formula	symmetry	case	functional	remark	result
Ag3Al	C2/c	neutral Ag vacancy (next to 8 Ag and 4 Al), 32-atom cell	r2SCAN meta-GGA	-	D(E) averaged from about 0.4 eV below to about 0.4 eV above E$_F$ 0.289 states/eV per atom
Mg$_2$Cd$_3$Se$_2$Te$_3$	No. 8	substitutional Bi impurity at the Te site (site 2 of 3), 1 of 9 replaced	WC	doubtful: it includes the strain energy of another functional's geometry	ΔE$_{sub}$ 2.04 eV
Ag$_2$Cu$_5$Al$_5$	No. 156	neutral Ag vacancy (next to 9 Ag and 3 Al), 48 atoms per supercell, pure elements as reference	DFT (PBEsol)	doubtful	E$_{form}$ 0.46 eV
Pd3V2S8	P-3m1	-	r²SCAN+D3(BJ)	-	average volume per atom 22.1 A^3/atom
MgAg$_2$I$_4$	No. 121	-	DFT (PBEsol)	-	formation enthalpy -0.71 eV/atom
H2MnPO5	C2/c	N substituting for O (next to 1 P), 1 in 20	r²SCAN+rVV10	not the ground state; doubtful: it includes the strain energy of another functional's geometry	ΔE$_{sub}$ 4.56 eV
VSn2PtSe8	P2/m	Cl substituting for Se (next to 1 Pt and 2 Sn), 1 in 16	r²SCAN+D3(BJ)	-	D(E) averaged from about 0.4 eV below to about 0.4 eV above E$_F$ 0.332 states/eV per atom; spin polarisation near the Fermi level 45.79 %; net spin magnetization integrated over the cell 3.422 μB; highest spin magnetic moment among all atomic sites 1.768 μB
Nb$_2$Co$_2$In	No. 127	(101) face, slab thickness = 4.2 Å	HSE06 hybrid DFT	-	work function Φ 3.56 eV
Ti$_4$Fe$_2$As$_3$	No. 38	-	DFT (PBEsol)	-	polycrystalline longitudinal sound velocity 6.178 km s⁻¹; speed of sound (shear waves, polycrystal) 3.256 km s⁻¹; elastic Debye temperature θ$_D$ 450.3 K
Sr$_2$CoCuP$_2$	No. 187	(11$\bar{2}$0) face, slab thickness = 3.9 Å	DFT (PBEsol)	-	magnetization M 0.22 μB/atom
Co$_4$ZnGa$_3$	No. 123	(110) face, slab thickness = 6.0 Å	HSE06 hybrid DFT	-	magnetization M 0.84 μB/atom
W3MoS3Te5	P1	Cl substituting for S (site 3 of 3), 1 in 6	r²SCAN+rVV10	-	ΔE$_{sub}$ 1.16 eV
CsCl-type RuSi	Pm-3m	Pb substituting for Ru, 1 in 16	BEEF-vdW	-	D(E) averaged from about 0.4 eV below to about 0.4 eV above E$_F$ 0.345 states/eV per atom
Fe2Ni3Cu	P4/mmm	(110) surface, 7.0 Å film	PET-OMat-S (machine-learned potential)	-	surface energy γ 2.32 J/m2
Ge$_8$S$_3$Se$_3$Te$_2$	No. 8	two-dimensional structure, layer count 2	rVV10	-	calculated E$_g$^dir 0.832 eV
YNi$_4$As$_2$	No. 136	neutral Y vacancy, 28 atoms per supercell, pure elements as reference	SevenNet-l3i5 (machine-learned potential)	-	E$_{form}$ 3.05 eV
IrGa$_2$	No. 189	neutral Ga vacancy (13-fold site), calculated in a cell of 27 atoms	HSE06 hybrid DFT	-	D(E) averaged from about 0.4 eV below to about 0.4 eV above E$_F$ 0.249 states/eV per atom
ScCoP	No. 62	-	DFT-LDA	-	D(E) averaged from about 0.4 eV below to about 0.4 eV above E$_F$ 0.707 states/eV per atom
ScZr$_2$Fe	No. 99	substitutional Hf impurity at the Zr site (13-fold site), 1 of 16 replaced	HSE06 hybrid DFT	-	D(E) averaged from about 0.4 eV below to about 0.4 eV above E$_F$ 0.540 states/eV per atom
Hf$_4$SnC$_2$Se	No. 187	-	PET-OMat-S (machine-learned potential)	without LO-TO splitting	highest-frequency Γ mode without LO–TO splitting 578 cm-1
CoPdP	No. 129	substitutional Mn impurity at the Co site, 1 of 8 replaced	DFT (PBEsol)	-	D(E) averaged from about 0.4 eV below to about 0.4 eV above E$_F$ 0.406 states/eV per atom
Zr$_5$ScSn$_2$	No. 139	-	rMS-RPBEl	-	formation enthalpy -0.43 eV/atom
V4Pd3	P6/mmm	-	MACE-MPA-0 (machine-learned potential)	-	formation enthalpy -0.01 eV/atom
ZrAgAl	-	(001) surface slab, approximately 11 Å thick, indexed in the ordered unit cell, with Hg on the outermost Ag sites	r2SCAN meta-GGA	-	work function Φ 4.33 eV
Ga$_6$TeSe$_2$S$_3$	No. 156	-	r²SCAN+D3(BJ)	-	calculated largest energy gap near the Fermi level 0.451 eV; calculated HOMO-LUMO gap 0.451 eV
Fr2HgF2Cl2	I4/mmm	(100) surface, 7.4 Å film	DFT (PBEsol)	-	surface energy γ 0.20 J/m2
MgSc6In	P4/mmm	Ta substituting for Sc (next to 2 In, 2 Mg and 8 Sc), 1 in 24	r2SCAN meta-GGA	-	ΔE$_{sub}$ 0.72 eV
MgCdZnSe$_3$	No. 8	neutral Se on the Mg site, calculated in a cell of 36 atoms	SOGGA11-X	-	calculated largest energy gap near the Fermi level 4.049 eV; calculated HOMO-LUMO gap 4.049 eV
Cu$_3$Ag$_3$Sn$_2$Sb$_2$	No. 6	-	vdW-DF2	-	average volume per atom 23.2 A^3/atom
Sr$_4$TaTi$_3$O$_{12}$	No. 229	-	DFT (PBEsol)	-	D(E) averaged from about 0.4 eV below to about 0.4 eV above E$_F$ 0.162 states/eV per atom
scandium(III) sulfide	No. 148	substitutional Zr impurity at the Sc site (site 1 of 3), 1 of 12 replaced	r²SCAN+SOC	-	net spin magnetization integrated over the cell 0.984 μB; highest spin magnetic moment among all atomic sites 0.350 μB; maximum absolute site-resolved orbital moment m$_{orb}$ 0.001 μB
FeGeOSe	No. 29	two-dimensional structure, layer count 1	HSEsol	not the ground state	magnetization M 1.00 μB/atom